With WC, we obtain for Nb<sub>2</sub>WRh<sub>3</sub>Al<sub>6</sub> (No. 65) (remark: doubtful: it includes the strain energy of another functional's geometry) a mixing enthalpy with respect to P4/mmm NbRhAl<sub>2</sub> and P4/mmm WRhAl<sub>2</sub> of -4.235 meV/atom.